Computed values

According to PET-OMat-S (machine-learned potential), Mg<sub>2</sub>AsI (space group No. 160) has a bulk modulus B<sub>0</sub> of 18 GPa.